First-principles data

When La3LuO6 (space group P3m1) (at 10 GPa) is calculated with HSE06, the calculated E_gap is 5.41 eV.
We ran HSE06 on ordered In1.25Ga0.25Al0.5O3 (space group P1) and found that its calculated E_gap is 3.47 eV.
We ran LDA on V2CrS6 (space group P-31m) and found that its calculated E_gap is 0.00 eV.
When Ba4Sn3O10 (space group I4/mmm) is calculated with HSE06, the calculated E_gap is 3.13 eV.
Experiment gives unstrained CuNbO3 (C2/m) a band gap of 2.0 eV (approximate value). When CuNbO3 (space group R-3) (on the lattice of CuVO3) is calculated with SCAN, the calculated E_gap is 1.18 eV.
We ran M05-2X on PbCd5Te6 (space group R3) and found that its calculated E_gap is 3.31 eV.
We ran PBEsol+D3 on ordered CsBaAs0.5Sb0.5 (space group P4mm) (at 1 GPa) and found that its calculated E_gap is 0.95 eV.
We ran WC on YCo2Zn (space group R3m) and found that its calculated E_gap is 0.00 eV.